DFT (PBEsol) gives AlAsTa [C2, #5] (on the lattice of TaGaAs) an average DOS within approximately ±0.2 eV of the Fermi level of 0.471 states/eV per atom.

DFT (PBEsol) gives ordered Sn$_{0.375}$Si$_{0.125}$Ge$_{0.5}$ [P$\bar{4}$3m, #215] an average DOS within approximately ±0.2 eV of the Fermi level of 0.029 states/eV per atom.